DFT results

Compound, Case, Functional, Remark, Energy cost of removing a neutral germanium atom with all atomic positions fixed [eV]
p(2×2) buckled-dimer model of the bare Si0.5Ge0.5(100) surface, "recoil ejection of Ge from the surface, kick along the outward normal to Ge, 3 Ge-Ge and 1 Ge-Si bonds to the surface, 1.50 Å below the highest atom, 1.22 nm² cell at 0 K", r2SCAN+rVV10 on r2SCAN geometries, not checked against measurements, 6.91